Simulation summary

crystal & symmetry & system & method & result \\
\hline
HfNi2Si2 & I4/mmm & Pd substituting for Si, 5.56% Pd & SG4 & electronic density of states near the Fermi level (within about 0.4 eV) 0.582 states/eV per atom \\
Hf4CuZn3 & P4/mmm & (110) facet, t_film = 9.1 Å & BEEF-vdW & electron work function 4.34 eV \\
HfNbMo2N4 & P3m1 & - & GGA-PBEsol & electronic density of states near the Fermi level (within about 0.4 eV) 0.476 states/eV per atom \\
ScAg3As2O8 & C2/m & sulfur replacing oxygen (site 1 of 3), sublattice concentration 1/16 & r2SCAN+rVV10 & theoretical largest E_g near the Fermi energy 1.277 eV; theoretical gap between the highest occupied and lowest unoccupied levels 1.277 eV \\